MgZrGa2 (P4/mmm)
functional: optB88-vdW
density of states within about 0.4 eV of the Fermi level: 0.334 states/eV per atom